{"compound": "TiMnAl2", "space_group": "No. 63", "method": "r²SCAN", "Ti local moment [μ_B]": -0.57, "Mn local moment [μ_B]": 3.19}
{"compound": "MgCuSi2P4", "space_group": "No. 82", "method": "r²SCAN", "Cu local moment [μ_B]": 0.09, "P local moment [μ_B]": 0.03}
{"compound": "Na3La2PuSe6", "space_group": "No. 12", "method": "r2SCAN+rVV10", "Pu local moment [μ_B]": 4.82}
{"compound": "KLi2NpI6", "space_group": "R3", "method": "r2SCAN+rVV10", "Np local moment [μ_B]": 3.85}
{"compound": "Ti2CrRh5", "space_group": "No. 55", "method": "r²SCAN", "Cr local moment [μ_B]": 2.78}
{"compound": "Cu4BrCl5", "space_group": "No. 59", "method": "r²SCAN", "Br local moment [μ_B]": 0.08}
{"compound": "Cs3Cr2Cl7", "space_group": "No. 139", "method": "r2SCAN+U+rVV10", "Cr local moment [μ_B]": 3.55}
{"compound": "Zr5FeBi2", "space_group": "Pbam", "method": "r²SCAN", "Fe local moment [μ_B]": -0.83}
{"compound": "In2NpBr4Cl2", "space_group": "No. 12", "method": "r2SCAN+rVV10", "Np local moment [μ_B]": 2.87}
{"compound": "Fe2Pd6Ga", "space_group": "No. 69", "method": "r²SCAN", "Fe local moment [μ_B]": 3.44}
{"compound": "Mn2Ga3", "space_group": "P-3m1", "method": "r²SCAN", "Mn local moment [μ_B]": 3.38}
{"compound": "AuNpI6", "space_group": "C2/m", "method": "r2SCAN+rVV10", "Au local moment [μ_B]": -0.26, "Np local moment [μ_B]": 3.14}
{"compound": "BaCa2MgNi", "space_group": "No. 123", "method": "r²SCAN", "Ba local moment [μ_B]": 0.18, "Ni local moment [μ_B]": 0.23}
{"compound": "CrFe2Ni", "space_group": "No. 35", "method": "r²SCAN", "Cr local moment [μ_B]": -0.30, "Ni local moment [μ_B]": 0.48}
{"compound": "Y6PtBi2", "space_group": "P-62m", "method": "r2SCAN+rVV10", "Pt local moment [μ_B]": 0.11, "Bi local moment [μ_B]": -0.03}
{"compound": "Fe4CuZn4", "space_group": "No. 139", "method": "r²SCAN", "Fe local moment [μ_B]": 2.76, "Zn local moment [μ_B]": -0.05}
{"compound": "TiFe14Ga", "space_group": "No. 65", "method": "r²SCAN", "Ti local moment [μ_B]": -1.04, "Ga local moment [μ_B]": -0.11}
{"compound": "VCr2Rh5", "space_group": "No. 139", "method": "r²SCAN", "V local moment [μ_B]": -1.37, "Cr local moment [μ_B]": 2.71}
{"compound": "Zr2Mn2In", "space_group": "No. 65", "method": "r²SCAN", "Zr local moment [μ_B]": -0.05, "Mn local moment [μ_B]": 3.77}
{"compound": "Ba8Sr6Ir", "space_group": "No. 148", "method": "r²SCAN", "Sr local moment [μ_B]": 0.03, "Ir local moment [μ_B]": 0.04}
{"compound": "CeMn(PO4)2", "space_group": "No. 164", "method": "r2SCAN+U", "Ce local moment [μ_B]": 0.15, "Mn local moment [μ_B]": 4.22}
{"compound": "Sr4InP", "space_group": "P4/mmm", "method": "r²SCAN", "In local moment [μ_B]": -0.11}
{"compound": "SrAg3Rh4O12", "space_group": "No. 204", "method": "r²SCAN", "Rh local moment [μ_B]": 0.11}
{"compound": "La2GdMg3Ir2Pd", "space_group": "Amm2", "method": "r²SCAN", "Gd local moment [μ_B]": 7.10, "Ir local moment [μ_B]": -0.04}